* Mo2Ti2V(0001) (R-3m), 4.5 Å slab: r²SCAN+SOC electronic density of states near the Fermi level (within about 0.2 eV) 1.008 states/eV per atom
* MgCo2B2 (I4/mmm), (100) surface, 3.4 Å film: DFT-PBEsol electronic density of states near the Fermi level (within about 0.2 eV) 0.737 states/eV per atom
* Al3CuNi2(110) (P4/mmm), 8.2 Å slab: DFT-PBEsol (remark: doubtful) electronic density of states near the Fermi level (within about 0.2 eV) 0.385 states/eV per atom
* Ti2CuH2 (I4/mmm), (100) surface, 7.8 Å film: OFR2 electronic density of states near the Fermi level (within about 0.2 eV) 0.658 states/eV per atom